Task: estimate the r2SCAN result for fluorite CoSi₂ Σ5 (310)[001] symmetric tilt grain boundary with Ru replacing Co (segregant areal density 1.12 nm^-2) (remark: a lower structure may exist).
Answer: shortest Ru-Si distance 2.39 Å, Bader charge of the Ru solute -0.93 e and expansion normal to the boundary, relative to the clean one 0.04 Å

Task: estimate the HISS + transition-state theory with a kT/h prefactor result for a Si dangling bond (backed by three Si) near the interface of HfO2 on Si(001) (0.6 Å into the Si from interface 1, the upper (001) face of Si against HfO2, total charge -1, reaction: Si-H → H in one of that atom's back bonds) (remark: one path at one site in one model; a carrier stays in the bands, so the reacting atoms have another charge; the same calculation in HSE06 missed its lab check).
Answer: log10 of the zero-point-corrected forward rate per second (at 125 °C) -7.3 and log10 of the zero-point-corrected forward rate per second (at 400 °C) 1.2

Q: What does r2SCAN give for nitrogen on the oxygen site near the interface of SiO₂ on polar-face Al₀.₂₅Ga₀.₇₅N (5.6 Å inside a-SiO₂, from interface 1, the metal face (0001) of Al₀.₂₅Ga₀.₇₅N against SiO₂, at a 2-fold Si-coordinated site) (remark: one site in one model; one charge is only metastable; the same calculation in HSE06 missed its lab check)?
A: The transition level above valence band of Al0.25Ga0.75N (+1/0) is -0.15 eV.

Q: What does PBEsol give for Snᵢ diffusion in α-calcium fluoride (path: the lowest for long-range travel, charge 0) (remark: depends on the cell's size; a rival form or path lies close; not checked against measurements)?
A: The lowest principal value of the saddle's elastic dipole less the ground state's orientation average (positive if it expands the crystal) is -6.0 eV, the middle principal value of the saddle's elastic dipole less the ground state's orientation average (positive if it expands the crystal) is 0.2 eV and the highest principal value of the saddle's elastic dipole less the ground state's orientation average (positive if it expands the crystal) is 14.5 eV.

Q: What does BEEF-vdW on rev-vdW-DF2 geometries give for an ordered monolayer of the sulfonic acid C10H5F17O3S (R-SO3H → RSO3* + ½ H2, R = 1H,1H,2H,2H-perfluorodecyl) on bare Ta(110) substrate (grafting density 3.26 molecules/nm², 1 per simulation cell) (remark: this kind of calculation missed its lab check; such changes were mostly too negative)?
A: The change in work function on coating is -1.23 eV.

Task: estimate the r2SCAN ΔSCF on r2SCAN+rVV10 geometries result for a surface Hf atom (bonded to 5 O, and to F of the adsorbate; 1.3 Å below the adsorbate-free surface's top heavy atom) beside reacted NF3 (split into NO (with O from the slab, on O) and 3 × F (on Hf)) on hydroxylated monoclinic HfO₂(001) surface (7.6 bridging OH/nm²) (surface coverage 0.95 nm⁻²) (remark: its lab check passed, but had no case like this; other products may be lower; less sure for a transition metal in a compound).
Answer: core-level Hf 4f7/2 binding-energy shift (relative to the substrate's own line) 0.02 eV, initial-state part of the Hf 4f7/2 shift (relative to the substrate's own line) -0.26 eV and final-state (screening) part of the Hf 4f7/2 shift (relative to the substrate's own line) 0.28 eV

Q: What does PBE0-D3(BJ)/SMD//B3LYP-D4 give for the aqueous cleavage of the Si-O bond of Si(OH)F2-OH by H3PO4 with H3O⁺ (3 further explicit waters, etchant at 1 mol/L, its parts already together, associative path) (remark: this method missed its lab check)?
A: The Gibbs energy of the reactant complex relative to the separated reactants (25 °C) is 24.2 kJ/mol, the Gibbs energy of the first transition state relative to the separated reactants (Si-O forms, 25 °C) is 46.5 kJ/mol, the Gibbs energy of the first intermediate relative to the separated reactants (adduct, 25 °C) is 22.7 kJ/mol, the Gibbs energy of the second transition state relative to the separated reactants (H transfer, 25 °C) is 40.8 kJ/mol, the Gibbs energy of the second intermediate relative to the separated reactants (adduct, 25 °C) is 37.0 kJ/mol and the Gibbs energy of the third transition state relative to the separated reactants (Si-O breaks, 25 °C) is 44.9 kJ/mol.

Task: estimate the DD-PBE0 on HSE06 geometries result for B on Al's site next to C on N's site in wurtzite AlN (P63mc) (charge +2, spin 1/2, about Cs symmetry, nucleus: N with 4 Al at 1.86 to 1.93 Å, 3.32 Å from the atom with the most spin, mean of 2 alike).
Answer: isotropic ¹⁴N hyperfine coupling a 4.17 MHz, axial ¹⁴N hyperfine coupling b (A∥ = a + 2b) 1.37 MHz and net spin on the atom (in its Voronoi cell) 0.024 electrons

Q: What does r2SCAN+rVV10 give for the removal of one surface atom as H2O(g) on initially bare bixbyite Y₂O₃(111) surface at an adsorbed HBr coverage of 3.1 nm⁻² (surface area of 1.94 nm² per cell) (remark: not checked against measurements; a rebuilt layer, which a real surface needn't reach; an upper bound)?
A: The removal energy (at the easiest site found, with any ligands taken from the surface) is 2.01 eV.

Task: estimate the G0W0@ωB97X-D3(BJ)//ωB97X-D3(BJ) result for gaseous GaCl2(iPr-amd) (name: dichloro(N,N'-diisopropylacetamidinato)gallium).
Answer: binding energy of occupied level 1 (counted from the highest, with levels of like energy grouped) 8.6 eV

Q: What does ωB97X-D3(BJ) give for the gas-phase conversion of RuF₅ to Ru(SiHCl₂)F₄ via silylation by SiH₂Cl₂ with release of HF (remark: a species has a lower, rearranged form)?
A: The Ru-Si distance (new bond in the first product) is 2.43 Å, the Ru-Si Mayer bond order (new bond in the first product) is 0.79 and the Hirshfeld charge on the Ru in the first product is 0.74 e.

Task: estimate the r2SCAN result for an oxygen vacancy near the a-SiO₂/β-Ga₂O₃(010) interface (0.8 Å into the β-Ga2O3 from interface 1, at a site bonded to 2 Ga + 1 Si) (remark: one site in one model; includes a wider rearrangement of the stack; the same calculation in HSE06 missed its lab check).
Answer: effective correlation energy U (charge +1) -0.27 eV

Task: estimate the r2SCAN+rVV10 result for the etch step (*N)2(*NH)SiH + HF(g) + HF(g) → (*N)2(*NH)SiF + HF(g) + H2(g) (HF replacing H, with a second HF as the proton's relay) on β-Si3N4(0001) with 6.0 Si-H and 6.0 NH per nm² (1.50 nm² cell) (remark: charges from the smooth valence density).
Answer: Bader charge of the reacting Si atom at the transition state 3.05 e

Task: estimate the rev-vdW-DF2 result for an ordered monolayer of the alcohol C10H5F17O (R-OH → RO* + ½ H2, R = 1H,1H,2H,2H-perfluorodecyl) on bare Al(111) substrate (grafting density 2.42 molecules/nm², 1 per simulation cell) (remark: not checked against measurements; a thicker slab binds a little more weakly).
Answer: reaction energy per molecule (from the uncoated surface and the gas, negative if favourable) -1.82 eV and reaction energy per area (from the uncoated surface and the gas, negative if favourable) -4.4 eV/nm²

Q: What does HSE06 give for a Pt-for-Sn substitution (PtSn) in cassiterite (tin dioxide) (minimum-energy configuration at every charge state) (remark: not checked against measurements)?
A: The relaxation volume (charge +1, Fermi level at the valence band top) is -5.0 Å³ and the relaxation volume (charge +1, Fermi level at the conduction band bottom) is 3.9 Å³.

Task: estimate the r2SCAN result for polar orthorhombic (Pca21) Hf0.5Zr0.5O2 (clamped to the polar phase's (011) plane at +3% biaxial strain, in its own lowest orientation, one quasi-random Hf16Zr16O64 cell) (remark: not checked against measurements).
Answer: shortest edge of the pseudocubic cell 5.067 Å, middle edge of the pseudocubic cell 5.114 Å and longest edge of the pseudocubic cell 5.425 Å

Q: What does r2SCAN+rVV10 give for an O atom (in C4H10AlO; bonded to C and Al, and to Zn of the surface) of the adsorbed product of the step AlMe2(OiPr) → AlMe(OiPr)* + Me* on bare wurtzite ZnO(10-10) (coverage 0.75 per nm²) (remark: the product may have lower forms)?
A: The bond length O-C is 1.45 Å, the bond length O-Al is 1.81 Å, the bond length O-Zn (to the surface) is 2.05 Å and the height above the adsorbate-free surface's top heavy atom is 1.5 Å.

Q: What does r2SCAN + Landauer transport give for Mg at the fcc Cu Σ13(431)[-111] STGB (replacing Cu, 3.07 solute atoms per nm²) (remark: this method missed its lab check on pure metals' clean boundaries; may not be converged)?
A: The specific resistance added to the clean boundary's is 0.001 fΩ m², the specific resistance is 0.142 fΩ m², the mean electron reflection probability is 14.1 % and the Landauer conductance per area is 0.9928 ×10¹⁵ S/m².

Task: estimate the ωB97X-D3(BJ) result for the gas-phase protolysis SiI2(OCH3)2 + HI → SiI3OCH3 + CH3OH.
Answer: activation entropy at 298 K and 1 bar (from separated reactants, singlet path) -156.9 J/(mol K) and zero-point contribution to the activation enthalpy (from separated reactants, singlet path) 12.8 kJ/mol

Q: What does HSE06 on r2SCAN geometries give for an In atom (bonded to 6 O; 3.37 Å from the defect) at interstitial H (charge +1; as a hydroxyl; nearest metals Zn at 2.4 Å, Zn at 2.5 Å, Zn at 2.6 Å, Zn at 2.7 Å and In at 2.7 Å) in amorphous In-Zn oxide (In:Zn = 1:2) (remark: such values missed their lab check, which had only other elements; a learned potential made the glass)?
A: The quadrupole coupling C_Q of ¹¹⁵In is 285 MHz.

Q: What does ωB97M-V//r2SCAN+rVV10 give for the reaction Zr(CH3)3* + F* + CH4(g) → Zr(CH3)4* + HF(g) at a top Zr atom (originally bonded to 6 F) on amorphous-phase ZrF₄ (surface area of 1.39 nm² per cell) (remark: not checked against measurements; one site of one small amorphous model)?
A: The reaction energy of the ligand's uptake is 3.79 eV.

Task: estimate the HSE06 on r2SCAN+rVV10 geometries result for wurtzite AlN co-doped with B (8.33% of cation sites) and Gd (8.33% of cation sites) (zero stress, single Al₄₀B₄Gd₄N₄₈ SQS, homogeneous polarization switching via the nonpolar h-BN-like phase) (remark: 4f levels left out).
Answer: computed band gap (at the transition state) 3.7 eV

Q: What does PBEsol on HSE06 geometries give for a Ca–Fe defect pair (CaGa–FeGa) in wurtzite gallium nitride (P6₃mc, No. 186) (charge 0, spin 2, about Cs symmetry, nucleus: Ga with 4 N at 1.94 to 1.97 Å, 3.16 Å from the atom with the most spin, mean of 2 alike) (remark: the isotropic part lacks core polarization)?
A: The isotropic ⁶⁹Ga hyperfine coupling a is 11.9 MHz and the axial ⁶⁹Ga hyperfine coupling b (A∥ = a + 2b) is 1.39 MHz.

Task: estimate the HSE06 result for a C-for-O substitution (CO) in argutite (germanium dioxide).
Answer: highest stable charge 6 e

Task: estimate the binary-encounter-Bethe (BEB) theory on Hartree-Fock orbitals with an ωB97M-V threshold result for gaseous GaF3(OMe2) (name: (dimethyl ether)trifluorogallium) (remark: this method missed its lab check).
Answer: peak total electron-impact ionization cross section 11.5 Å²

Task: estimate the CCSD(T)//ωB97X-D3(BJ) result for the gas-phase formation of RuH₂(O)F₂ and SiH₃F from RuH(O)F₃ and SiH₄ via ligand exchange (remark: not checked against measurements; a species has a lower, rearranged form; its basis overbinds saddles with such heavy atoms, so the barrier is probably too low).
Answer: activation enthalpy at 298 K (from separated reactants, singlet path) 39.1 kJ/mol

Q: What does LAK ΔSCF on r2SCAN geometries give for an O atom (neighbours Ga at 1.87 Å (which has 4 O), Zn at 1.89 Å (3 O), Zn at 1.92 Å (3 O); 2.69 Å from the defect) at an O vacancy holding one H (charge +1; as H on metal; the missing O was bonded to 1 Ga and 2 Zn; nearest metals Ga at 1.8 Å, Zn at 1.9 Å, Zn at 2.4 Å, Zn at 3.3 Å and Zn at 3.4 Å) in amorphous Ga-Zn oxide (Ga:Zn = 1:2) (remark: not checked against measurements; a learned potential made the glass; without the cell's charged background, about 0.2 eV higher per unit of positive charge)?
A: The core-level O 1s binding-energy shift (relative to its element's mean in the defect-free film) is 0.16 eV.

Q: What does G0W0@ωB97X-D3(BJ)//ωB97X-D3(BJ) give for gaseous FeCp(OH) (name: (cyclopentadienyl)(hydroxo)iron) (remark: not checked against measurements)?
A: The binding energy of occupied level 13 (counted from the highest, with levels of like energy grouped) is 13.3 eV, the binding energy of occupied level 14 (counted from the highest, with levels of like energy grouped) is 13.7 eV, the binding energy of occupied level 15 (counted from the highest, with levels of like energy grouped) is 14.0 eV, the binding energy of occupied level 16 (counted from the highest, with levels of like energy grouped) is 14.0 eV, the binding energy of occupied level 17 (counted from the highest, with levels of like energy grouped) is 14.1 eV and the binding energy of occupied level 18 (counted from the highest, with levels of like energy grouped) is 15.5 eV.

Task: estimate the PBEsol on r2SCAN geometries result for an excess Sn atom in a SiC:H dielectric with 42% H (εF = Eg/2, referenced to the VBM) (remark: not checked against measurements; the glass is a bond-switching model; no lower charge was tried).
Answer: most stable charge state 0.00 e

Task: estimate the binary-encounter-Bethe (BEB) theory on G0W0 levels//ωB97X-D3(BJ) result for gaseous TeH(NHtBu) (name: (tert-butylamido)hydridotellurium) (remark: this method missed its lab check).
Answer: peak total electron-impact ionization cross section 20.2 Å²

Task: estimate the G0W0@ωB97X-D3(BJ)//ωB97X-D3(BJ) result for gaseous SiCl3(StBu) (name: (tert-butanethiolato)trichlorosilane) (remark: not checked against measurements).
Answer: binding energy of occupied level 17 (counted from the highest, with levels of like energy grouped) 22.3 eV, binding energy of occupied level 18 (counted from the highest, with levels of like energy grouped) 22.8 eV, binding energy of occupied level 19 (counted from the highest, with levels of like energy grouped) 25.3 eV, binding energy of occupied level 20 (counted from the highest, with levels of like energy grouped) 26.2 eV and binding energy of occupied level 21 (counted from the highest, with levels of like energy grouped) 26.5 eV

Q: What does r2SCAN give for interfacial F in the Ru(0001)/N-TiN(111) coincidence interface (N-terminated TiN) (most compressed Ru site substituted (one solute per 1.01 nm²), 16:13 commensurate cells, misorientation 13.9°, TiN strains 0.3% and 0.3%) (remark: not checked against measurements; an idealized interface, with no sites tried inside the TiN)?
A: The segregation energy from a substitutional site in bulk Ru (negative if bound) is -2.01 eV.